First-principles data

Crystal	Space group	Case	Functional	Remark	Mean electronic relative permittivity	Long-wavelength refractive index (mean over directions)
tetragonal AgCd₂AlTe₄	I4̄2m, No. 121	at 3 GPa	PBEsol	doubtful	8.880	2.980